DFT results

Task: estimate the r2SCAN+rVV10//rev-vdW-DF2 result for SiH4(ads) → SiH3(ads) + H(ads) on C54 TiSi2(111) (Si termination, N(CH3)2 precoverage 3.7 nm⁻²) (1.36 nm² cell) (remark: the same calculation in rev-vdW-DF2 missed its lab check on clean surfaces' barriers; the barrier may be far too high, as the top wasn't joined to the reactant; any barrier to entering the layer is left out; no saddle, as the path falls straight to the products).
Answer: maximum energy along the proposed reaction path, relative to the gas-phase reactant 0.17 eV

Q: What does r2SCAN+rVV10//rev-vdW-DF2 give for dissociation of adsorbed I2 into 2 adsorbed I atoms on Al/Rh-terminated RhAl(110) (remark: the same calculation in rev-vdW-DF2 missed its lab check; no saddle, as the path falls straight to the products; a reactant or product has no intact minimum)?
A: The maximum energy along the proposed reaction path, relative to the gas-phase reactant is -1.68 eV.

Task: estimate the r2SCAN+rVV10//rev-vdW-DF2 result for the reaction CoCp(CO)2* → Co(CO)2* + (Cp)* on Co/Si-terminated CoSi(100) precovered with 2.6 N(CH3)2 per nm² (1.56 nm² cell) (remark: the same calculation in rev-vdW-DF2 missed its lab check on clean surfaces' barriers; no saddle, and the path may rise further; the slab's lower magnetic state isn't used).
Answer: maximum energy along the proposed reaction path, relative to the gas-phase reactant -1.95 eV

Q: What does optB88-vdW//rev-vdW-DF2 give for iodine transfer to the surface (NbI5* → NbI4* + I*) on Si-terminated NbSi2(10-12) with an initial Si adatom density of 13.7 nm⁻² (1.53 nm² cell) (remark: the same calculation in rev-vdW-DF2 missed its lab check on clean surfaces' barriers; the layer has a lower arrangement that the search missed; the barrier may be too high, as the path starts above the reactants' lowest state; no saddle was found on the path)?
A: The maximum energy along the proposed reaction path, relative to the gas-phase reactant is -2.36 eV and the E_max(covered) − E_max(clean) along the proposed path, each referenced to the gas is 0.88 eV.